Calculations on Mg₃Rh₂ (space group #139) with DFT (r2SCAN) yield a CIELAB lightness of 78, an a* coordinate in CIELAB color space of 1, a CIELAB b* (+ yellow, − blue) of 3 and a C* of 3.
Calculations on Zr₂PtGa (space group #11) with DFT (r2SCAN) yield a CIELAB lightness of 76, an a* coordinate in CIELAB color space of 0.00, a CIELAB b* (+ yellow, − blue) of 8 and a C* of 8.
With DFT (r2SCAN), we obtain for YSn3 (space group Amm2) a CIELAB lightness of 86, an a* coordinate in CIELAB color space of -1, a CIELAB b* (+ yellow, − blue) of 1 and a C* of 2.
Calculations on Sr₂Cu₃ZnGa₄ (space group #115) with DFT (r2SCAN) yield a CIELAB lightness of 86, an a* coordinate in CIELAB color space of 0.00, a CIELAB b* (+ yellow, − blue) of 5 and a C* of 5.
With DFT (r2SCAN), we obtain for MgRu₅Al₆ (space group #71) a CIELAB lightness of 76, an a* coordinate in CIELAB color space of 2, a CIELAB b* (+ yellow, − blue) of 5 and a C* of 5.
With DFT (r2SCAN), we obtain for AuInGa₂ (space group #11) a CIELAB lightness of 91, an a* coordinate in CIELAB color space of 0.00, a CIELAB b* (+ yellow, − blue) of -1 and a C* of 1.
Calculations on Sr3LaMg8 (space group R3m) with DFT (r2SCAN) yield a CIELAB lightness of 87, an a* coordinate in CIELAB color space of -1, a CIELAB b* (+ yellow, − blue) of 18 and a C* of 18.
Calculations on Y₆Pt₁₃Ga₄ (space group #229) with DFT (r2SCAN) yield a CIELAB lightness of 73, an a* coordinate in CIELAB color space of 3, a CIELAB b* (+ yellow, − blue) of 1 and a C* of 3.
With DFT (r2SCAN), we obtain for ZrTi5C3 (space group C2/m) a CIELAB lightness of 72, an a* coordinate in CIELAB color space of -2, a CIELAB b* (+ yellow, − blue) of 0.00 and a C* of 2.
With DFT (r2SCAN), we obtain for Mg₂Ag₅Sn₂ (space group #38) a CIELAB lightness of 87, an a* coordinate in CIELAB color space of 0.00, a CIELAB b* (+ yellow, − blue) of -2 and a C* of 2.
Calculations on La₂Ag₃Al (space group #69) with DFT (r2SCAN) yield a CIELAB lightness of 82, an a* coordinate in CIELAB color space of 0.00, a CIELAB b* (+ yellow, − blue) of 12 and a C* of 12.
Calculations on La2Co2Si (space group C2/c) with DFT (r2SCAN) yield a CIELAB lightness of 81, an a* coordinate in CIELAB color space of -1, a CIELAB b* (+ yellow, − blue) of 2 and a C* of 3.
Calculations on Ni2PtSi2 (space group P4/mbm) with DFT (r2SCAN) yield a CIELAB lightness of 75, an a* coordinate in CIELAB color space of -1, a CIELAB b* (+ yellow, − blue) of 2 and a C* of 3.
With DFT (r2SCAN), we obtain for Sr₅Pt₂Zn₅ (space group #12) a CIELAB lightness of 80, an a* coordinate in CIELAB color space of 1, a CIELAB b* (+ yellow, − blue) of 12 and a C* of 12.
Calculations on Pd8InTe2 (space group C2/m) with DFT (r2SCAN) yield a CIELAB lightness of 82, an a* coordinate in CIELAB color space of 0.00, a CIELAB b* (+ yellow, − blue) of 4 and a C* of 4.
With DFT (r2SCAN), we obtain for Ti₃NbAu₂C₂ (space group #156) a CIELAB lightness of 75, an a* coordinate in CIELAB color space of -1, a CIELAB b* (+ yellow, − blue) of 0.00 and a C* of 1.
With DFT (r2SCAN), we obtain for Ba₂MgZn₃Al₄ (space group #115) a CIELAB lightness of 80, an a* coordinate in CIELAB color space of 2, a CIELAB b* (+ yellow, − blue) of 2 and a C* of 3.
Calculations on L10 CoNi (space group #123) with DFT (r2SCAN) yield a CIELAB lightness of 84, an a* coordinate in CIELAB color space of -1, a CIELAB b* (+ yellow, − blue) of -1 and a C* of 1.
Calculations on LaMgPd₂Al (space group #129) with DFT (r2SCAN) yield a CIELAB lightness of 81, an a* coordinate in CIELAB color space of -1, a CIELAB b* (+ yellow, − blue) of 11 and a C* of 11.
Calculations on YPt₂GaSi (space group #129) with DFT (r2SCAN) yield a CIELAB lightness of 75, an a* coordinate in CIELAB color space of 2, a CIELAB b* (+ yellow, − blue) of 8 and a C* of 8.
With DFT (r2SCAN), we obtain for Y₄NS₃ (space group #139) a CIELAB lightness of 79, an a* coordinate in CIELAB color space of 6, a CIELAB b* (+ yellow, − blue) of 69 and a C* of 69.
Calculations on HgMnSe₂ (space group #166) with r²SCAN+rVV10 yield a CIELAB lightness of 72, an a* coordinate in CIELAB color space of 1, a CIELAB b* (+ yellow, − blue) of 1 and a C* of 1.
With DFT (r2SCAN), we obtain for SrRh2P2 (space group I4/mmm) a CIELAB lightness of 69, an a* coordinate in CIELAB color space of 5, a CIELAB b* (+ yellow, − blue) of 3 and a C* of 6.
Calculations on Y₆GaSe₂S₃ (space group #12) with DFT (r2SCAN) yield a CIELAB lightness of 65, an a* coordinate in CIELAB color space of 3, a CIELAB b* (+ yellow, − blue) of 2 and a C* of 4.
Calculations on MgZr₂Au₆ (space group #12) with DFT (r2SCAN) yield a CIELAB lightness of 76, an a* coordinate in CIELAB color space of -2, a CIELAB b* (+ yellow, − blue) of 2 and a C* of 3.
With DFT (r2SCAN), we obtain for Mg₄Pd₂Pt (space group #166) a CIELAB lightness of 84, an a* coordinate in CIELAB color space of 1, a CIELAB b* (+ yellow, − blue) of 4 and a C* of 4.
Calculations on Zr₆WIr₅ (space group #71) with DFT (r2SCAN) yield a CIELAB lightness of 78, an a* coordinate in CIELAB color space of 2, a CIELAB b* (+ yellow, − blue) of 3 and a C* of 4.
Calculations on Ni₂PdTe₃ (space group #11) with r²SCAN+rVV10 yield a CIELAB lightness of 78, an a* coordinate in CIELAB color space of 2, a CIELAB b* (+ yellow, − blue) of 11 and a C* of 12.
Calculations on ScTi₃Sn₂C₂ (space group #156) with DFT (r2SCAN) yield a CIELAB lightness of 76, an a* coordinate in CIELAB color space of 1, a CIELAB b* (+ yellow, − blue) of 4 and a C* of 4.
With DFT (r2SCAN), we obtain for Sc₂Ru₆BC (space group #225) a CIELAB lightness of 71, an a* coordinate in CIELAB color space of 6, a CIELAB b* (+ yellow, − blue) of -12 and a C* of 14.
Calculations on silver indium sulfide (space group #156) with r²SCAN+rVV10 yield a CIELAB lightness of 53, an a* coordinate in CIELAB color space of 1, a CIELAB b* (+ yellow, − blue) of -5 and a C* of 5.
Calculations on Ba₂Mg₁₂Zn₅ (space group #166) with DFT (r2SCAN) yield a CIELAB lightness of 90, an a* coordinate in CIELAB color space of 1, a CIELAB b* (+ yellow, − blue) of 1 and a C* of 1.